Calculated properties

InSbTe3 (P21/m) was studied in r2SCAN+rVV10 (remark: may be too low, without LO-TO splitting), where its highest phonon frequency equals 176 cm-1.

Within HSE06 with spin–orbit coupling, positive charge carriers (holes) in monoclinic Ca5GeSe6 (C2/m) is found to have a highest power factor over relaxation time (300 K) of 11 ×10¹⁰ W/(m K² s), a highest power factor over relaxation time (600 K) of 20 ×10¹⁰ W/(m K² s) and a highest power factor over relaxation time (900 K) of 23 ×10¹⁰ W/(m K² s).

tetragonal ZnAg2GeSe4 (I-4) (T = 300 K) was studied in r2SCAN, where its frequency below which heat is carried in 100 nm grains (50%) equals 35 cm-1 and its frequency below which heat is carried in 100 nm grains (90%) equals 97 cm-1.

orthorhombic VHfP (Pnma) was studied in r2SCAN, where its highest phonon frequency equals 415 cm-1, its mean phonon frequency equals 248 cm-1, its Debye temperature of the mean phonon frequency equals 476 K, its widest phonon gap equals 34 cm-1, its zero point energy equals 46.1 meV/atom and its isochoric specific heat at 298 K equals 0.252 J/(g K).

ZrSnO4 (C2/c) was studied in r2SCAN, where its mean longitudinal polar phonon equals 70 meV.

orthorhombic WNa3O4F (Pnma) was studied in r2SCAN, where its highest phonon frequency equals 956 cm-1, its mean phonon frequency equals 309 cm-1, its Debye temperature of the mean phonon frequency equals 593 K, its widest phonon gap equals 437 cm-1, its zero point energy equals 57.5 meV/atom and its isochoric specific heat at 298 K equals 0.542 J/(g K).

hexagonal AlZnLa3S7 (P6_3) was studied in r2SCAN (remark: signs depend on the cell's orientation), where its electrons' part of the Pockels coefficient (r33) equals -0.14 pm/V, its electrons' part of the Pockels coefficient (r13) equals 0.28 pm/V, its electrons' part of the Pockels coefficient (r51) equals 0.31 pm/V and its electrons' part of the Pockels coefficient (r41) equals 0.00 pm/V.

Within r2SCAN with spin–orbit coupling, n-type conduction in orthorhombic Ba2LiSi3 (Fddd) (remark: The undoped crystal's own electrons and holes change the coefficient by 10 μV/K or more up to 10¹⁸ per cm³ at 300 K, up to 10²⁰ at 600 K and up to 10²⁰ at 900 K, and the second set's often at heavier doping and lower temperature too. Those values hang on the gap, and on giving electrons and holes the same relaxation time. r2SCAN usually makes a gap too narrow. HSE06 gives these bands a gap of 0.35 eV) is found to have a Seebeck coefficient at 300 K (doping 1e+18 per cm³) of -389 μV/K, a Seebeck coefficient at 300 K (doping 1e+19 per cm³) of -373 μV/K, a Seebeck coefficient at 300 K (doping 1e+20 per cm³) of -195 μV/K and a Seebeck coefficient at 300 K (doping 1e+21 per cm³) of -60 μV/K.

Cu2InBS4 (I-4) was studied in r2SCAN, where its Frohlich mass (hole) equals 1.1 m_e and its Frohlich mass (electron) equals 0.23 m_e.

Within r2SCAN, TiFe4Si3 (P4/mmm) (at 600 K) is found to have a cubic forces at classical thermal displacements percent of harmonic of 14, a four phonon percent of heat carrying phonons scattering of 15 and a tunnelling percent of conductivity of 2.

Within r2SCAN, K2Mo2O7 (P-1) is found to have a rms displacement along one axis at 0 K (K) of 0.065 Å, a rms displacement along one axis at 0 K (Mo) of 0.039 Å and a rms displacement along one axis at 0 K (O) of 0.067 Å.

Within r2SCAN+U, monoclinic CoRaF4 (P2_1) is found to have a formation energy of -3.25 eV/atom.

Zn5TeSe4 (R3m) was studied in HSE06 with spin–orbit coupling, where its undoped conductivity over relaxation time (600 K) equals 3.3e-05 ×10¹⁸ per Ω m s and its undoped conductivity over relaxation time (900 K) equals 0.0024 ×10¹⁸ per Ω m s.

Within r2SCAN, trigonal ZrSrTeO6 (P312) (remark: signs depend on the cell's orientation) is found to have a second-harmonic coefficient (d22) of 1.45 pm/V.

Ca4GeN4 (P21/c) was studied in r2SCAN, where its rms displacement at 298 K (N, a) equals 0.087 Å, its rms displacement at 298 K (N, b) equals 0.080 Å and its rms displacement at 298 K (N, c) equals 0.088 Å.

Within r2SCAN, Tm(SO4)(OH) (P21/c) (at 600 K) is found to have a frequency below which heat is carried in 100 nm grains (50%) of 49 cm-1 and a frequency below which heat is carried in 100 nm grains (90%) of 209 cm-1.